{"formula": "monoclinic Al6P4SbAs", "sg": "Cm", "xc": "PBE+D3(BJ)", "enthalpy of mixing ΔH_mix from the Imm2 end members Al3P2As and Al3P2Sb [meV per atom]": 5.219}